Ni2SbZr2 in P4/mbm by r2SCAN meta-GGA -> atomic volume 17.2 Å³/atom
beta-F3Y by r2SCAN meta-GGA -> C44 61.4 GPa, C55 68.2 GPa, C66 62.1 GPa
CaCu5-type YCu5 in P6/mmm by r2SCAN meta-GGA -> interband ε_2 at 0.5 eV 84, interband ε_2 at 0.75 eV 60, interband ε_2 at 1 eV 29, interband ε_2 at 1.25 eV 18, interband ε_2 at 1.5 eV 11, interband ε_2 at 2 eV 9.7
Ba3Zn3Al in Cmcm by r2SCAN meta-GGA (remark: metallic, and in good metals electrons carry most of the heat) -> B/G ratio 1.96, longitudinal speed of sound 2.90 km s⁻¹, transverse sound velocity 1.60 km s⁻¹, average sound velocity 1.78 km s⁻¹, T_D 168 K, κ_L,min 0.34 W/mK
KFeP2S7 in C2 by r2SCAN meta-GGA -> average electron effective mass 5.40 mₑ
CaIrAl4 in Pmma by r2SCAN meta-GGA -> electric field gradient (EFG) V_zz at calcium nuclei -2.60 ×10²¹ V/m², EFG asymmetry (Ca) 0.90, Ca NQCC (absolute value) 2.56 MHz, max. NQR freq. (Ca) 0.501 MHz
MnAu2F8 in P-1 by r²SCAN+U+rVV10 -> atomic volume 14.0 Å³/atom
AcK3La2Te6 in C2/m by r²SCAN+rVV10 -> average electron effective mass 0.56 mₑ
Bi6MnTe10 in R-3m by r²SCAN+rVV10 -> shear modulus G 18.5 GPa, elastic modulus (E) 46.3 GPa, Poisson's ratio 0.25, crystallographic density D_x 7.49 g/cm^3, K 29.1 GPa, universal anisotropy factor A_U 1.2
AsHgP in R3m by r²SCAN+rVV10 -> VB1–VB2 splitting 0.98 eV
Al14SiZn in Amm2 by r2SCAN meta-GGA -> ⟨q_Bader⟩(Zn) -0.47 e, ⟨q_Bader⟩(Al) 0.14 e, ⟨q_Bader⟩(Si) -1.48 e
Ce3LaO12Ti4 in Pm by r²SCAN+U -> La 5d orbital occupancy per atom 1.2, barycentre of the filled part of the La 5d band referenced to the valence band edge E_v -5.59 eV, La 4f orbital occupancy per atom 0.2, barycentre of the filled part of the La 4f band referenced to the valence band edge E_v -4.44 eV, Ce 5d orbital occupancy per atom 1.2, barycentre of the filled part of the Ce 5d band referenced to the valence band edge E_v -5.59 eV
Sc5SbTe5 in C2/m by HSE06 hybrid DFT -> calculated band gap including spin-orbit coupling 0.00 eV
C4H10CaN2O5 in P-1 by r²SCAN+rVV10 -> density of states effective mass for electrons 6.6 mₑ, effective density of states in the conduction band at 300 K 4.3e+20 per cm³, splitting between the lowest and second-lowest conduction bands 0.16 eV, valence-band hole effective mass 4.5 mₑ, hole DOS mass m_dh 4.4 mₑ, effective valence band density of states (300 K) 2.3e+20 per cm³
Ba2InPd2 in Fdd2 by r2SCAN meta-GGA -> Pd NQCC (absolute value) 150 MHz, max. NQR freq. (Pd) 41.2 MHz, electric field gradient (EFG) V_zz at indium nuclei -6.31 ×10²¹ V/m², EFG asymmetry (In) 0.06, In NQCC (absolute value) 118 MHz, max. NQR freq. (In) 19.6 MHz
Mo2O11PbSe2 in P-1 by r²SCAN+rVV10 -> distance to the convex hull 3 meV/atom, cohesive energy of the solid 4.81 eV per atom, crystallographic density D_x 5.23 g/cm^3, formation energy with SOC -1.542 eV per atom